Relaxed structures from a DFT study of Re on Au's site at the 1/2⟨110⟩ 60° dislocation in Au (Fm-3m)

They can include metastable forms and reference structures, such as a clean host or a free molecule. Learned potentials proposed many of the starting structures, and made any amorphous part.

The defect in the dipole's cell (Au629Re), relaxed in PBEsol with the first 426 atoms held:
630
Lattice="43.9403 0 -0.7218 1.2405 28.2963 0.7132 0 0 8.6613" pbc="T T T"
Au 30.898 0.944 -0.379
Au 25.762 1.048 -0.359
Au 20.598 1.246 -0.286
Au 27.482 3.318 -0.309
Au 32.586 3.256 -0.284
Au 22.343 3.484 -0.265
Au 37.706 3.279 -0.156
Au 29.203 5.614 -0.243
Au 34.266 5.583 -0.192
Au 24.117 5.735 -0.234
Au 30.933 7.942 -0.177
Au 25.957 8.037 -0.189
Au 40.888 8.031 -0.162
Au 39.33 5.637 -0.109
Au 35.922 7.942 -0.146
Au 32.637 10.303 -0.128
Au 27.719 10.375 -0.126
Au 29.42 12.727 -0.066
Au 42.842 3.41 -0.025
Au 24.541 12.894 -0.036
Au 26.217 15.231 0.034
Au 21.354 15.452 0.074
Au 23.052 17.79 0.144
Au 24.841 20.127 0.2
Au 19.93 20.302 0.224
Au 26.924 22.434 0.218
Au 3.418 10.666 0.269
Au 21.758 22.606 0.272
Au 23.527 24.86 0.304
Au 25.272 27.098 0.326
Au 1.867 8.208 0.388
Au 20.11 27.293 0.397
Au 0.494 5.775 0.713
Au 2.457 1.239 0.805
Au 4.097 3.591 0.917
Au 28.332 0.979 1.065
Au 23.183 1.144 1.118
Au 7.662 1.351 1.085
Au 30.035 3.273 1.136
Au 18.012 1.334 1.193
Au 12.848 1.4 1.218
Au 35.143 3.259 1.212
Au 24.919 3.391 1.15
Au 19.751 3.582 1.217
Au 31.735 5.588 1.218
Au 26.666 5.664 1.198
Au 21.545 5.822 1.233
Au 5.761 5.899 1.224
Au 43.357 8.107 1.224
Au 9.334 3.659 1.262
Au 14.542 3.7 1.284
Au 36.798 5.597 1.295
Au 16.305 5.97 1.303
Au 33.429 7.931 1.283
Au 28.44 7.978 1.257
Au 38.409 7.977 1.301
Au 23.492 8.119 1.263
Au 18.646 8.322 1.307
Au 30.175 10.324 1.317
Au 25.274 10.454 1.323
Au 40.27 3.332 1.357
Au 41.872 5.698 1.374
Au 11.007 5.981 1.366
Au 9.122 8.33 1.445
Au 13.89 8.419 1.369
Au 20.42 10.669 1.357
Au 15.572 10.831 1.417
Au 26.977 12.796 1.392
Au 22.11 13.006 1.426
Au 10.721 10.801 1.496
Au 12.356 13.234 1.533
Au 17.24 13.196 1.471
Au 28.654 15.142 1.455
Au 23.786 15.341 1.499
Au 18.917 15.545 1.533
Au 5.866 10.718 1.619
Au 7.485 13.149 1.627
Au 9.132 15.587 1.625
Au 14.023 15.634 1.564
Au 25.477 17.678 1.568
Au 20.619 17.889 1.6
Au 10.79 18.008 1.618
Au 15.715 18.008 1.606
Au 27.253 20.022 1.619
Au 7.477 20.34 1.625
Au 12.456 20.394 1.639
Au 9.081 22.722 1.625
Au 7.237 27.334 1.633
Au 4.296 8.295 1.67
Au 22.399 20.224 1.661
Au 17.445 20.357 1.665
Au 24.326 22.521 1.693
Au 14.144 22.739 1.703
Au 19.211 22.674 1.725
Au 26.117 24.762 1.71
Au 10.732 25.063 1.705
Au 27.858 27.006 1.732
Au 20.953 24.951 1.775
Au 15.841 25.058 1.786
Au 22.688 27.201 1.808
Au 12.407 27.382 1.825
Au 17.54 27.356 1.858
Au 1.488 3.501 2.22
Au 3.093 5.848 2.314
Au 5.052 1.319 2.366
Au 30.898 0.944 2.508
Au 25.762 1.048 2.528
Au 20.598 1.246 2.601
Au 10.262 1.38 2.627
Au 27.482 3.318 2.578
Au 32.586 3.256 2.603
Au 22.343 3.484 2.622
Au 6.723 3.623 2.591
Au 29.203 5.614 2.644
Au 15.429 1.388 2.66
Au 37.706 3.279 2.731
Au 11.938 3.695 2.737
Au 17.148 3.66 2.698
Au 34.266 5.583 2.695
Au 24.117 5.735 2.653
Au 18.942 5.908 2.709
Au 30.933 7.942 2.711
Au 35.922 7.942 2.741
Au 25.957 8.037 2.698
Au 40.888 8.031 2.725
Au 21.054 8.219 2.725
Au 39.33 5.637 2.779
Au 8.383 5.939 2.796
Au 13.651 5.997 2.784
Au 11.514 8.386 2.846
Au 16.263 8.397 2.781
Au 32.637 10.303 2.759
Au 27.719 10.375 2.761
Au 22.843 10.556 2.78
Au 17.998 10.77 2.828
Au 29.42 12.727 2.821
Au 42.842 3.41 2.863
Au 13.146 10.839 2.897
Au 24.541 12.894 2.851
Au 19.678 13.114 2.891
Au 14.798 13.238 2.943
Au 26.217 15.231 2.922
Au 6.713 8.3 2.967
Au 8.297 10.752 2.992
Au 9.92 13.196 3.019
Au 21.354 15.452 2.961
Au 11.576 15.624 3.033
Au 16.472 15.608 2.99
Au 23.052 17.79 3.031
Au 18.173 17.963 3.049
Au 6.548 22.679 3.028
Au 4.653 27.264 2.984
Au 5.044 13.1 3.134
Au 6.69 15.538 3.118
Au 8.333 17.971 3.086
Au 13.252 18.023 3.052
Au 24.841 20.127 3.087
Au 19.93 20.302 3.111
Au 9.963 20.378 3.069
Au 14.952 20.387 3.098
Au 26.924 22.434 3.105
Au 11.613 22.74 3.112
Au 8.168 25.039 3.072
Au 3.418 10.666 3.156
Au 21.758 22.606 3.159
Au 16.676 22.719 3.165
Au 23.527 24.86 3.191
Au 18.393 25.019 3.232
Au 13.289 25.069 3.204
Au 25.272 27.098 3.213
Au 9.827 27.364 3.191
Au 1.867 8.208 3.275
Au 20.11 27.293 3.284
Au 14.975 27.384 3.3
Au 0.494 5.775 3.6
Au 2.457 1.239 3.692
Au 4.097 3.591 3.804
Au 28.332 0.979 3.952
Au 23.183 1.144 4.005
Au 7.662 1.351 3.972
Au 30.035 3.273 4.023
Au 24.919 3.391 4.037
Au 18.012 1.334 4.08
Au 12.848 1.4 4.105
Au 35.143 3.259 4.099
Au 19.751 3.582 4.104
Au 9.334 3.659 4.149
Au 31.735 5.588 4.105
Au 26.666 5.664 4.085
Au 21.545 5.822 4.12
Au 5.761 5.899 4.111
Au 28.44 7.978 4.144
Au 43.357 8.107 4.111
Au 40.27 3.332 4.244
Au 14.542 3.7 4.171
Au 36.798 5.597 4.182
Au 16.305 5.97 4.191
Au 33.429 7.931 4.17
Au 38.409 7.977 4.188
Au 23.492 8.119 4.15
Au 18.646 8.322 4.194
Au 30.175 10.324 4.204
Au 25.274 10.454 4.21
Au 20.42 10.669 4.245
Au 41.872 5.698 4.261
Au 11.007 5.981 4.253
Au 9.122 8.33 4.332
Au 13.89 8.419 4.257
Au 15.572 10.831 4.304
Au 26.977 12.796 4.279
Au 22.11 13.006 4.313
Au 28.654 15.142 4.342
Au 10.721 10.801 4.383
Au 12.356 13.234 4.42
Au 17.24 13.196 4.358
Au 23.786 15.341 4.386
Au 18.917 15.545 4.42
Au 5.866 10.718 4.506
Au 7.485 13.149 4.514
Au 9.132 15.587 4.512
Au 14.023 15.634 4.451
Au 25.477 17.678 4.455
Au 20.619 17.889 4.487
Au 10.79 18.008 4.505
Au 15.715 18.008 4.493
Au 27.253 20.022 4.506
Au 22.399 20.224 4.548
Au 7.477 20.34 4.512
Au 12.456 20.394 4.526
Au 9.081 22.722 4.512
Au 7.237 27.334 4.52
Au 4.296 8.295 4.557
Au 17.445 20.357 4.552
Au 24.326 22.521 4.58
Au 14.144 22.739 4.59
Au 19.211 22.674 4.612
Au 26.117 24.762 4.597
Au 10.732 25.063 4.592
Au 27.858 27.006 4.62
Au 20.953 24.951 4.662
Au 15.841 25.058 4.673
Au 22.688 27.201 4.695
Au 12.407 27.382 4.712
Au 17.54 27.356 4.746
Au 1.488 3.501 5.107
Au 3.093 5.848 5.201
Au 5.052 1.319 5.253
Au 30.898 0.944 5.395
Au 25.762 1.048 5.415
Au 20.598 1.246 5.488
Au 10.262 1.38 5.514
Au 15.429 1.388 5.547
Au 27.482 3.318 5.465
Au 32.586 3.256 5.49
Au 22.343 3.484 5.51
Au 6.723 3.623 5.478
Au 29.203 5.614 5.531
Au 24.117 5.735 5.54
Au 37.706 3.279 5.618
Au 11.938 3.695 5.624
Au 17.148 3.66 5.586
Au 34.266 5.583 5.582
Au 18.942 5.908 5.596
Au 30.933 7.942 5.598
Au 35.922 7.942 5.628
Au 25.957 8.037 5.586
Au 40.888 8.031 5.612
Au 21.054 8.219 5.612
Au 32.637 10.303 5.647
Au 27.719 10.375 5.648
Au 39.33 5.637 5.666
Au 8.383 5.94 5.683
Au 13.651 5.997 5.671
Au 11.514 8.386 5.733
Au 16.263 8.397 5.668
Au 22.843 10.556 5.667
Au 17.998 10.77 5.715
Au 29.42 12.727 5.709
Au 24.541 12.894 5.738
Au 42.842 3.41 5.75
Au 13.145 10.839 5.784
Au 19.678 13.114 5.778
Au 14.798 13.238 5.83
Au 26.217 15.231 5.809
Au 21.354 15.452 5.848
Au 6.713 8.3 5.855
Au 8.297 10.752 5.879
Au 9.92 13.196 5.906
Au 11.576 15.624 5.92
Au 16.472 15.608 5.877
Au 23.052 17.79 5.918
Au 13.252 18.023 5.939
Au 18.173 17.963 5.936
Au 6.548 22.679 5.916
Au 4.653 27.264 5.871
Au 3.418 10.666 6.043
Au 5.044 13.1 6.021
Au 6.69 15.538 6.005
Au 8.333 17.971 5.973
Au 24.841 20.127 5.974
Au 19.93 20.302 5.998
Au 9.963 20.378 5.956
Au 14.952 20.387 5.985
Au 26.924 22.434 5.992
Au 21.758 22.606 6.046
Au 11.613 22.74 5.999
Au 8.168 25.039 5.959
Au 16.676 22.719 6.052
Au 23.527 24.86 6.078
Au 18.393 25.019 6.119
Au 13.289 25.069 6.091
Au 25.272 27.098 6.1
Au 9.827 27.364 6.078
Au 1.867 8.208 6.162
Au 20.11 27.293 6.171
Au 14.975 27.384 6.187
Au 0.494 5.775 6.487
Au 2.457 1.239 6.579
Au 4.097 3.591 6.692
Au 28.332 0.979 6.839
Au 23.183 1.144 6.893
Au 7.662 1.351 6.859
Au 30.035 3.273 6.91
Au 24.919 3.391 6.925
Au 18.012 1.334 6.968
Au 12.848 1.4 6.992
Au 35.143 3.259 6.987
Au 19.751 3.582 6.991
Au 9.334 3.659 7.037
Au 31.735 5.588 6.992
Au 26.666 5.664 6.973
Au 21.545 5.822 7.007
Au 5.761 5.899 6.998
Au 28.44 7.978 7.031
Au 23.492 8.119 7.038
Au 43.357 8.107 6.999
Au 40.27 3.332 7.131
Au 14.542 3.7 7.058
Au 36.798 5.597 7.069
Au 41.872 5.698 7.149
Au 11.007 5.981 7.14
Au 16.305 5.97 7.078
Au 33.429 7.931 7.057
Au 38.409 7.977 7.075
Au 18.646 8.322 7.081
Au 13.89 8.419 7.144
Au 30.175 10.324 7.091
Au 25.274 10.454 7.098
Au 20.42 10.669 7.131
Au 9.122 8.33 7.219
Au 15.572 10.831 7.191
Au 26.977 12.796 7.167
Au 22.11 13.006 7.2
Au 17.24 13.196 7.245
Au 28.654 15.142 7.23
Au 10.721 10.801 7.27
Au 12.356 13.234 7.307
Au 23.786 15.341 7.274
Au 18.917 15.545 7.307
Au 14.023 15.634 7.338
Au 25.477 17.678 7.343
Au 4.296 8.295 7.444
Au 5.866 10.718 7.393
Au 7.485 13.149 7.402
Au 9.132 15.587 7.399
Au 20.619 17.889 7.374
Au 10.79 18.008 7.392
Au 15.715 18.008 7.38
Au 27.253 20.022 7.394
Au 22.399 20.224 7.435
Au 7.477 20.34 7.399
Au 12.456 20.394 7.413
Au 17.445 20.357 7.439
Au 9.081 22.722 7.399
Au 7.237 27.334 7.407
Au 24.326 22.521 7.468
Au 14.144 22.739 7.477
Au 19.211 22.674 7.499
Au 26.117 24.762 7.485
Au 20.953 24.951 7.549
Au 10.732 25.063 7.479
Au 27.858 27.006 7.507
Au 15.841 25.058 7.56
Au 22.688 27.201 7.582
Au 12.407 27.382 7.599
Au 17.54 27.356 7.633
Au 1.488 3.502 7.994
Au 5.052 1.319 8.14
Au 3.093 5.848 8.088
Au 10.262 1.38 8.401
Au 15.429 1.388 8.434
Au 6.723 3.623 8.365
Au 11.938 3.695 8.511
Au 17.148 3.66 8.472
Au 18.942 5.908 8.483
Au 21.054 8.219 8.499
Au 8.383 5.939 8.569
Au 13.651 5.997 8.558
Au 11.514 8.386 8.62
Au 16.263 8.397 8.555
Au 22.843 10.556 8.554
Au 17.998 10.77 8.602
Au 6.713 8.3 8.741
Au 13.146 10.839 8.671
Au 19.678 13.114 8.665
Au 14.798 13.238 8.717
Au 8.297 10.752 8.766
Au 9.92 13.196 8.793
Au 11.576 15.624 8.807
Au 16.472 15.608 8.764
Au 13.252 18.023 8.826
Au 18.173 17.963 8.823
Au 9.963 20.378 8.843
Au 6.548 22.679 8.802
Au 8.168 25.039 8.846
Au 4.653 27.264 8.757
Au 5.044 13.1 8.908
Au 6.69 15.538 8.892
Au 8.333 17.971 8.86
Au 14.952 20.387 8.872
Au 11.613 22.74 8.886
Au 16.676 22.719 8.939
Au 18.393 25.019 9.006
Au 13.289 25.069 8.977
Au 9.827 27.364 8.965
Au 14.975 27.384 9.074
Au 36.049 0.955 -0.284
Au 42.46 10.472 -0.263
Au 44.09 12.921 -0.318
Au 37.559 10.348 -0.157
Au 39.203 12.786 -0.183
Au 40.844 15.233 -0.192
Au 42.496 17.632 -0.213
Au 41.217 1.045 -0.068
Au 34.319 12.701 -0.104
Au 35.984 15.141 -0.087
Au 37.612 17.614 -0.058
Au 31.096 15.093 -0.015
Au 32.748 17.486 0.032
Re 39.198 20.002 -0.033
Au 27.898 17.574 0.099
Au 29.65 19.94 0.144
Au 34.405 19.929 0.073
Au 32.203 22.33 0.142
Au 37.539 22.335 0.095
Au 33.93 24.627 0.178
Au 28.718 24.679 0.228
Au 39.139 24.698 0.279
Au 30.441 26.946 0.263
Au 35.611 26.942 0.276
Au 1.797 15.387 0.372
Au 40.822 26.983 0.548
Au 42.819 22.465 0.637
Au 44.376 24.814 0.7
Au 33.467 0.942 1.088
Au 40.01 10.403 1.247
Au 41.643 12.847 1.202
Au 43.292 15.282 1.179
Au 38.638 0.978 1.28
Au 35.1 10.313 1.307
Au 36.763 12.734 1.304
Au 38.41 15.187 1.307
Au 40.017 17.651 1.312
Au 41.583 20.027 1.266
Au 43.801 1.138 1.448
Au 31.87 12.694 1.362
Au 33.539 15.09 1.395
Au 35.176 17.516 1.433
Au 36.822 19.976 1.445
Au 30.322 17.504 1.511
Au 34.852 22.337 1.545
Au 4.006 22.618 1.549
Au 2.061 27.17 1.468
Au 32.031 19.907 1.557
Au 29.551 22.365 1.623
Au 40.055 22.373 1.554
Au 31.323 24.633 1.638
Au 36.53 24.651 1.623
Au 5.604 24.983 1.56
Au 4.244 15.476 1.739
Au 5.879 17.918 1.687
Au 2.529 20.204 1.717
Au 33.025 26.926 1.697
Au 0.969 10.563 1.814
Au 2.596 13.026 1.767
Au 38.205 26.964 1.81
Au 0.987 17.744 1.857
Au 41.746 24.687 2.002
Au 43.401 27.064 2.111
Au 36.047 0.956 2.601
Au 42.46 10.472 2.625
Au 44.089 12.923 2.57
Au 44.017 20.102 2.563
Au 37.558 10.348 2.73
Au 39.203 12.788 2.703
Au 40.841 15.245 2.689
Au 42.466 17.657 2.674
Au 41.217 1.045 2.818
Au 34.318 12.697 2.782
Au 35.975 15.117 2.799
Au 37.587 17.551 2.845
Au 39.192 20.022 2.821
Au 31.095 15.093 2.872
Au 32.748 17.484 2.917
Au 1.449 22.536 2.94
Au 3.029 24.904 2.943
Au 27.9 17.574 2.987
Au 29.645 19.94 3.029
Au 34.419 19.926 2.954
Au 32.19 22.332 3.029
Au 37.439 22.378 2.999
Au 4.998 20.284 3.092
Au 33.924 24.627 3.062
Au 28.719 24.68 3.116
Au 30.442 26.947 3.15
Au 3.431 17.845 3.204
Au 39.129 24.684 3.164
Au 35.606 26.943 3.162
Au 1.797 15.385 3.261
Au 40.816 26.983 3.433
Au 42.791 22.458 3.514
Au 44.379 24.809 3.586
Au 33.467 0.943 3.976
Au 40.011 10.402 4.133
Au 41.642 12.851 4.089
Au 43.285 15.293 4.062
Au 38.637 0.976 4.168
Au 35.1 10.313 4.195
Au 31.869 12.693 4.249
Au 36.762 12.73 4.193
Au 38.413 15.165 4.197
Au 40.017 17.62 4.219
Au 41.579 20.026 4.181
Au 43.801 1.138 4.335
Au 33.536 15.086 4.284
Au 35.164 17.512 4.323
Au 30.325 17.505 4.399
Au 32.025 19.905 4.438
Au 36.804 19.971 4.358
Au 34.818 22.335 4.435
Au 4.003 22.616 4.437
Au 5.602 24.982 4.448
Au 2.061 27.171 4.355
Au 29.544 22.364 4.511
Au 40.076 22.413 4.479
Au 31.322 24.632 4.527
Au 36.522 24.669 4.517
Au 4.245 15.475 4.626
Au 5.881 17.918 4.575
Au 2.535 20.204 4.606
Au 33.025 26.926 4.587
Au 0.968 10.565 4.701
Au 2.597 13.024 4.654
Au 0.974 17.748 4.738
Au 38.207 26.967 4.695
Au 41.762 24.703 4.887
Au 43.404 27.065 4.997
Au 36.047 0.956 5.491
Au 42.46 10.47 5.512
Au 44.089 12.927 5.455
Au 44.008 20.101 5.451
Au 37.558 10.348 5.617
Au 39.203 12.783 5.592
Au 40.839 15.246 5.592
Au 42.463 17.654 5.57
Au 41.216 1.044 5.706
Au 34.318 12.697 5.671
Au 35.974 15.119 5.689
Au 37.59 17.552 5.706
Au 31.096 15.093 5.76
Au 32.749 17.486 5.809
Au 34.412 19.928 5.846
Au 39.179 20.046 5.781
Au 37.428 22.39 5.844
Au 1.44 22.534 5.827
Au 3.026 24.902 5.83
Au 27.9 17.574 5.873
Au 29.646 19.94 5.92
Au 32.196 22.331 5.914
Au 5.001 20.283 5.984
Au 33.929 24.627 5.952
Au 28.718 24.679 6.003
Au 30.442 26.946 6.037
Au 1.796 15.386 6.144
Au 3.426 17.845 6.087
Au 39.142 24.682 6.057
Au 35.611 26.937 6.053
Au 40.815 26.982 6.322
Au 42.772 22.456 6.397
Au 44.374 24.804 6.474
Au 33.468 0.94 6.86
Au 43.292 15.284 6.948
Au 40.011 10.401 7.02
Au 41.643 12.847 6.973
Au 38.638 0.976 7.054
Au 35.101 10.313 7.083
Au 31.87 12.695 7.137
Au 36.762 12.733 7.082
Au 38.409 15.179 7.087
Au 40.009 17.652 7.128
Au 41.574 20.022 7.095
Au 43.805 1.14 7.223
Au 33.54 15.091 7.172
Au 35.179 17.521 7.21
Au 2.059 27.169 7.242
Au 30.322 17.504 7.286
Au 32.03 19.907 7.324
Au 36.81 19.999 7.263
Au 34.847 22.339 7.33
Au 4.007 22.617 7.323
Au 5.604 24.984 7.334
Au 29.556 22.365 7.398
Au 40.056 22.365 7.39
Au 31.326 24.632 7.414
Au 36.534 24.643 7.421
Au 2.596 13.026 7.54
Au 4.243 15.476 7.513
Au 5.877 17.917 7.461
Au 2.524 20.205 7.487
Au 33.025 26.925 7.473
Au 0.969 10.566 7.587
Au 0.984 17.744 7.62
Au 38.203 26.964 7.579
Au 41.757 24.695 7.771
Au 43.408 27.069 7.884
Au 44.024 20.099 8.335
Au 1.449 22.54 8.708
Au 3.03 24.905 8.716
Au 4.994 20.283 8.867
Au 3.428 17.845 8.976
